Cs2ScInF6 (Fm-3m)
functional: DFT (r2SCAN)
remark: doubtful: it includes the strain energy of another functional's geometry
formation energy from the elements: -3.31 eV per atom

TaW (Cmmm)
functional: DFT (r2SCAN)
remark: doubtful: it includes the strain energy of another functional's geometry
formation energy from the elements: -0.05 eV per atom

AlInGa2Cu2O8 (Pm)
functional: MACE-MPA-0 (machine-learned potential)
formation energy from the elements: -1.67 eV per atom

Bi2Sb4Se2Te7 (Cm), atomically thin sheet, layer number N = 1
functional: SevenNet-0+D3(BJ) (machine-learned potential)
formation energy from the elements: -0.14 eV per atom